Q: What does r2SCAN+U give for MgNi4O8 (R-3m) (evaluated at temperature T = 300 K)?
A: The v_median of heat carriers along the axis of largest κ is 3.6 km/s and the median τph (heat carriers, highest-κ direction) is 19 ps.

Task: estimate the r2SCAN+rVV10 result for ε-gallium monoselenide (evaluated at temperature T = 300 K).
Answer: v_median of heat carriers along the axis of largest κ 1.8 km/s and median τph (heat carriers, highest-κ direction) 46 ps